- Al2Ga3InP6 in #5, (100) facet, 17.6 Å film: WC E_vac − E_VBM 5.43 eV
- GaAl3PSb3 in R3m, (11-20) surface, 4.2 Å film: DFT-LDA E_vac − E_VBM 5.50 eV
- MgSO4 in #141, (110) facet, 9.3 Å film: r²SCAN E_vac − E_VBM 8.31 eV
- BiCa2Na3O6 in #70, (001) facet, 14.9 Å film: r²SCAN E_vac − E_VBM 4.35 eV
- Ga4Se3Te3 in Cm, (010) surface, 4.0 Å film: r²SCAN+rVV10 E_vac − E_VBM 5.69 eV
- Si2Se, Bi replacing Se in a sheet, 1 in 16: HISS (remark: doubtful) E_vac − E_VBM 5.36 eV
- FeGeOSe in #29, freestanding sheet, 2 layers: HSEsol (remark: not the ground state; doubtful: the cells may differ in a second way, such as a distortion that only some of them made, so their differences needn't come from the stated change) E_vac − E_VBM 5.14 eV
- CuScOS in #129, (100) facet, 14.4 Å film: HISS (remark: doubtful: the cells may differ in a second way, such as a distortion that only some of them made, so their differences needn't come from the stated change) E_vac − E_VBM 4.99 eV
- InAgP2Se6 in #163, freestanding sheet, 2 layers: r²SCAN+rVV10 E_vac − E_VBM 5.66 eV
- InSbSnS in R3m, (11-20) surface, 4.8 Å film: DFT-LDA E_vac − E_VBM 5.00 eV
- CdLiI3 in #12, freestanding sheet, 2 layers: HSE06+D3 E_vac − E_VBM 7.07 eV
- scheelite NbGdO4, (101) facet, 9.4 Å film: r²SCAN E_vac − E_VBM 5.65 eV
- BiCuCa in #186, (10-10) facet, 4.0 Å film: HSE12+SOC (remark: doubtful: this k-mesh is coarse for a metal) E_vac − E_VBM 3.95 eV
- NaAuO2 in Cmcm, (100) surface, 7.2 Å film: HSE E_vac − E_VBM 5.63 eV
- β-BiF3, (100) facet, 6.5 Å film: r²SCAN E_vac − E_VBM 8.01 eV
- HgNa2K2As2 in #166, (0001) facet, 9.4 Å film: HSE03 E_vac − E_VBM 2.31 eV
- CdCsAs in #129, (100) facet, 6.9 Å film: GGA-PBEsol E_vac − E_VBM 3.10 eV
- OsCrTlO6 in #149, (11-20) facet, 10.2 Å film: GGA-PBEsol E_vac − E_VBM 5.73 eV
- GaNbO4 in P2/c, (001) surface, 9.9 Å film: HSE E_vac − E_VBM 7.98 eV
- Ga2InBAs4 in #160, (11-20) facet, 9.8 Å film: HSE E_vac − E_VBM 5.05 eV
- Ga2GeSe in #122, (110) facet, 8.1 Å film: GGA-PBEsol E_vac − E_VBM 4.80 eV
- Al2InP2Sb in #156, (11-20) facet, 4.1 Å film: r²SCAN+SOC E_vac − E_VBM 5.73 eV
- MoSSe in Pmmn, sheet, 4 layers: r²SCAN+D3(BJ) E_vac − E_VBM 5.31 eV
- MgCu2SnSe4 in Pmn21, (110) surface, 10.6 Å film: GGA-PBEsol E_vac − E_VBM 4.96 eV